Calculated properties

amorphous-phase InGaZnO$_4$, O atom (bonded to 2 In and 1 Ga; 1.70 Å from the defect) at interstitial H (charge -1; as a hydroxyl; nearest metals Zn at 2.5 Å, Zn at 2.6 Å, In at 2.6 Å, In at 2.8 Å and Ga at 2.9 Å); LAK on r2SCAN geometries (remark: such values missed their lab check; a learned potential made the glass; metals trap two of the electrons, and in HSE06 such forms are almost never as stable as charge +1; includes a lasting rearrangement of the glass); NQCC C_Q for ¹⁷O: 3.01 MHz